monoclinic ZrMgNa$_2$S$_4$ [#10] (gap: G0W0) was studied in the Bethe-Salpeter equation (on r²SCAN's bands, from G0W0's gap), with any spin-orbit correction, where its lowest bright exciton energy (incl. any SOC shift) equals 2.24 eV.

Within derived from HSE06, and from the Bethe-Salpeter equation (on r²SCAN's bands, from G0W0's gap), with any spin-orbit correction, triclinic ordered Hf$_{0.25}$Ti$_{0.75}$O$_2$ [#2] is found to have a lowest bright exciton energy (incl. any SOC shift) of 3.72 eV.

Within derived from the Bethe-Salpeter equation (on r²SCAN's bands, from G0W0's gap), with any spin-orbit correction, monoclinic sodium orthoniobate (Na$_3$NbO$_4$) [#13] (gap: G0W0) is found to have a lowest bright exciton energy (incl. any SOC shift) of 4.76 eV.

Within derived from HSE06, and from the Bethe-Salpeter equation (on r²SCAN's bands, from G0W0's gap), with any spin-orbit correction, Ba2HfTiO6 [P4/mmm] (gap: G0W0) is found to have a lowest bright exciton energy (incl. any SOC shift) of 3.42 eV.